DFT results

crystal; space group; case; functional; remark; result; measured
SnO; Pca21; -; PBE; -; ΔH_f -1.25 eV per atom; SnO (tetragonal, P4/nmm): formation enthalpy -286 kJ/mol
S2O3Cl4; P3; -; HSE06; -; calculated E_gap 3.37 eV; -
TiICl2; C2/m; -; r2SCAN+U; -; volume 30.4 Å³/atom; -
ErHCl; R-3m; -; rev-vdW-DF2; 4f moments left out; magnetization M 0.00 Bohr magnetons per atom; -
Sc3V2F15; Pmm2; -; r2SCAN+U; -; "maximum local magnetic moment 1.54 μ_B; volume magnetization μ_0M 0.00 T; lowest energy among non-FM spin configurations, referenced to FM -8 meV per magnetic atom"; -
Na2TmScO4; R-3m; -; r²SCAN; -; ΔH_f -3.12 eV per atom; -
Zr5Cr5P5H3; Pmmn; double counting: fixed, kelvin: 600; PBEsol+DMFT at 600 K with a fixed double counting; -; share of the density of states projected onto magnetic ions at the poorer gap edge in dynamical mean-field theory (0 if there is no gap or a wide band sets it) 0.0 %; -
CsAgCl2; P2/m; -; r²SCAN; -; ΔH_f -1.40 eV per atom; -